Formula & System & Method & Remark & Result \\
\hline
amorphous HfSiO4 network & reaction Si-O + CH3OH → Si-OCH3 + H-O of one molecule with one Si-O bond, reaction at Si in 4-fold O coordination, cleaving a representative 1.66 Å bond to O that is linked to 1 Si and 2 Hf at 100° and 101° to the cleaved bond & r²SCAN on r²SCAN+rVV10 geometries & barely checked against measurements; a learned potential made the glass; other bonds change too; probably about 0.2 eV too low, to judge by coupled cluster on molecules; the search is unsure in glasses with a metal; the highest of 2 saddles; includes the molecule's move from another atom, where it may react more easily; a higher saddle may lie on the way & activation energy relative to the molecule's lowest-energy state next to the bond 2.10 eV \\
bare RuO2(110) & etch step ClF3(g) → ClF (near the surface, with no covalent bond to it) + 2 F (each on 1 Ru) (ClF3 breaking its Cl-F bond), 1.18 nm² cell & r²SCAN+rVV10 & not checked against measurements; no saddle was found; r2SCAN+rVV10's magnetism here may be an artefact & forward activation energy, relative to the initial state (IS) 0.00 eV \\
4H-SiC(0001) with every top-layer Si capped by one OH & reaction O-H* + AlMe3 → O-AlMe2* + CH4 (first ligand exchange), 0.98 nm² supercell & RPBE//r²SCAN+rVV10 & r2SCAN+rVV10 missed its lab check on barriers; a lower path may exist; on the hexagonally stacked one of this polytype's two terraces & intrinsic activation energy (adsorbed state to transition state) 0.53 eV; barrier height measured from the separated reactants 0.90 eV; reverse activation barrier Ea,r with respect to the adsorbed products 2.29 eV; overall ΔE‡ including the desorption step (greatest rise from any state to any that follows it) 0.90 eV \\
Rh(111) with 1.0×10¹⁴ cm⁻² F adsorbed on the terrace & etch step *RhF3 + *F → RhF4(g) (the Rh is an adatom, and takes F from the terrace), 0.99 nm² surface cell & r²SCAN+rVV10 & not checked against measurements; a higher saddle may lie on the way; r2SCAN+rVV10's magnetism here may be an artefact; the initial surface has a lower form & activation barrier 0.28 eV \\
bare Al(111) surface & reaction Ti(NMe2)4 → Ti(NMe2)3* + NMe2* (dissociative adsorption), 1.10 nm² surface cell & RPBE//r²SCAN+rVV10 & r2SCAN+rVV10 missed its lab check on barriers; a higher saddle may lie on the way; a lower path may exist; crowded by its periodic images; the saddle covers only part of the step; the saddle may be that of another motion & ΔE‡ (from the adsorbed state) 0.38 eV; ETS − E(separated reactants) 1.37 eV; Ea,rev 0.16 eV; maximum uphill energy along the reaction pathway, from any state to any later one 1.37 eV \\
clean GaN(10-10) & reaction Ga(CH3)3(g) → Ga(CH3)2* + CH3* (dissociative adsorption; Ga(CH3)2 goes to the N atom and CH3 to the B atom) at two bonded surface atoms (bare B and bare N), 1.32 nm² cell & HSE06-D3(BJ)//r²SCAN+rVV10 & r2SCAN+rVV10 missed its lab check on barriers & ΔE‡ (from the adsorbed state) 0.83 eV; ETS − E(separated reactants) -0.72 eV; Ea,rev 0.62 eV \\
H-covered GaN(0001)-2×2 with N adatoms & reaction AlCl3(g) + H* → AlCl2* + HCl(g) (exchange with a surface group; the molecule's Cl atom bonds to the surface group's H atom, and the rest of the molecule stays on the surface) at a surface N adatom, 1.05 nm² cell & ωB97M-V//r²SCAN+rVV10 & not checked against measurements; a lower path may exist; no saddle was found & ΔE‡ (from the adsorbed state) 3.96 eV \\
otherwise clean Si(001)-2×1 with one P atom replacing the atom at the nearest equivalent top site not bonded to the site & reaction SiH2Cl* → SiHCl* + H* (decomposition of an adsorbed fragment; the group's H moves to a surface Si atom that is three or more bonds from its site, and its Si atom bonds to a surface Si atom that is two bonds from its site) at the two atoms of one dimer (Si-SiH2Cl and Si-Cl), 2.36 nm² surface cell & HSE06-D3(BJ)//r²SCAN+rVV10 & r2SCAN+rVV10 missed its lab check on barriers; a bare dimer is flat rather than buckled in some state; a lower path may exist; its electronic state is in doubt; the reference surface relaxed to a lower form & activation barrier 1.17 eV \\
In2O3 (bixbyite), (111) surface, no adsorbates & ligand transfer O* + MoF6 → O-MoF5* + F*, which hands F to a top In atom (originally bonded to 5 O), 1.78 nm² surface cell & RPBE//r²SCAN+rVV10 & not checked against measurements; a higher saddle may lie on the way; the ligand ends on another atom & barrier height measured from the adsorbed state -0.06 eV; ETS − E_separated reactants -0.18 eV; reverse reaction barrier 0.51 eV; effective activation energy Ea,eff (largest uphill climb from any state to a later one) 0.00 eV \\
fluorinated α-Al2O3 (0001) surface with an F coverage of 10.2 nm⁻² & ligand transfer F* + Al(C2H5)3 → C2H5* + AlF(C2H5)2, which hands C2H5 to a top Al atom (originally bonded to 2 O and 2 F), 1.37 nm² surface cell & ωB97M-V//r²SCAN+rVV10 & r2SCAN+rVV10 missed its lab check on barriers; a higher saddle may lie on the way; the starting site has a lower form & barrier height measured from the adsorbed state 0.11 eV; ETS − E_separated reactants -1.41 eV; reverse barrier height referenced to the adsorbed products 0.37 eV \\
α-cristobalite SiO2(101) with a single-silanol surface concentration of 4.9 × 10¹⁴ cm⁻² & reaction O-GeCl3* + NH3 → O-GeCl2(NH2)* + HCl (co-reactant's ligand exchange; following O-H* + GeCl4 → O-GeCl3* + HCl; the grafted Ge is bonded to one O of the surface), 1.63 nm² supercell & r²SCAN+rVV10 & this method missed its lab check on barriers & intrinsic activation energy (adsorbed state to transition state) 0.76 eV; barrier height measured from the separated reactants -0.13 eV; reverse activation barrier Ea,r with respect to the adsorbed products 0.16 eV; overall ΔE‡ including the desorption step (greatest rise from any state to any that follows it) 1.09 eV \\
GaF3(01-12) slab with one more GaF3 unit & ligand transfer F* + Si(CH3)4 → CH3* + SiF(CH3)3, which hands CH3 to the added Ga atom (originally bonded to 6 F), 2.01 nm² surface cell & rev-vdW-DF2//r²SCAN+rVV10 & r2SCAN+rVV10 missed its lab check on barriers; a higher saddle may lie on the way; a surface atom is also pulled from its site; the barrier may be largely the molecule's release from another site; the saddle covers only part of the step; the saddle may be that of another motion & barrier height measured from the adsorbed state 1.20 eV; ETS − E_separated reactants 0.34 eV; reverse barrier height referenced to the adsorbed products 2.46 eV \\